Simulation summary

crystal & case & functional & remark & segregation energy at the most stable site, relative to a substitutional site in bulk Ag (negative = favorable segregation) [eV] \\
\hline
sigma-5 (310)[001] symmetric tilt grain boundary in fcc Ag with Ni impurity & areal solute density 1/1.07 nm⁻² & PBEsol & the same calculation in r2SCAN missed its lab check & -0.28 \\